First-principles data

monoclinic Ca2CdAs2 (Cm, #8), carbon-for-arsenic substitution by derived from HSE06, and from the study of a defect (r²SCAN+rVV10, against HSE06's band edges) → formation energy of ionized C at the VBM 3.37 eV
Ti5Si4 (Pnma), (031) surface by r²SCAN → E_surf 2.1 J/m2
tetragonal AgGa2AsSe2 (I-4m2, #119) by HSE → theoretical electronic band gap 0.9 eV
HfTiO4 (P21212) by r²SCAN → self-trapped electron level depth 1.26 eV, electron self-trapping energy 0.48 eV, self-trapping energy EST of an electron polaron on a metal or metalloid atom 0.48 eV
Sr4SnO6 (R-3c), (10-11) surface by r²SCAN → E_surf 1.1 J/m2
triclinic Ag16Cu8NiO4(PO4)7 (P1, #1) by r²SCAN (remark: the magnetic order is undecided) → maximum local magnetic moment 1.82 Bohr magnetons, saturation magnetisation μ_0M_s 0.07 T, magnetic energy difference ΔE = E_other − EFM (lowest-energy other order) 0.0 meV per magnetic atom
tetragonal PdAu6Zn2(301) (P4_2/mnm, #136) by RPBE → ΔE_H (RPBE) 0.04 eV, ΔE_OOH* (RPBE) 3.941 eV, RPBE adsorption energy of H relative to that of OOH -3.90 eV
hexagonal Y6FeSb2 (P-62m, #189) by r²SCAN → density 5.58 g cm⁻³, E_compound − E_competing phases 20 meV/atom, crystal binding energy relative to isolated atoms 4.47 eV/atom, total DOS at the Fermi energy 0.63 per eV per atom
monoclinic CoMn2Ti2S8 (C2/m, #12) by HSE → theoretical electronic band gap 0.0 eV
triclinic Ag8Hg8MnSb7Se16 (P1, #1) by r²SCAN+rVV10 → V/N 27 A^3/atom
AsS2 (C2) by HSE → theoretical minimum vertical gap between the valence and conduction bands 2.48 eV
orthorhombic CoP(011), sites: 1 by RPA, on RPBE's structures → RPA adsorption energy of H -0.14 eV, RPA adsorption energy of O 0.44 eV, RPA adsorption energy of H relative to that of O -0.58 eV
trigonal PbMn2F6 (P-31m, #162) by r²SCAN+U (remark: the magnetic order is undecided) → maximum local magnetic moment 4.27 Bohr magnetons, saturation magnetisation μ_0M_s 0.00 T, magnetic energy difference ΔE = E_other − EFM (lowest-energy other order) 0.0 meV per magnetic atom
cubic Ta2CrRe(331) (Fm-3m, #225) by r²SCAN → E_surf 3.0 J/m2
cubic RuTeSe (P2_13, #198) by r²SCAN → E_form -0.4 eV/atom
tetragonal ScZrSb (I4/mmm, #139), spin polarisation off by r²SCAN → E_form -0.8 eV/atom